First-principles data

crystal; symmetry; case; method; remark; result
TiV2Ru; F-43m; at 6 GPa; DFT (PBEsol); -; cell volume per atom 13 Å3/atom
AgBaIrH6; F-43m; in the NaBaIrH6 lattice; r2SCAN meta-GGA; without LO-TO splitting; highest optical phonon frequency at Γ 2025 cm-1
CsEuS2; P63/mmc; -; DFT (PBEsol); -; calculated bandgap 0.0 eV
MgSbAs; Pna21; -; WC; -; "direction-averaged hole mass m_h (harmonic mean) 0.454 m₀; alloy formation enthalpy from the Pna21 parent compounds MgSb2 and MgAs2 3.047 meV atom⁻¹"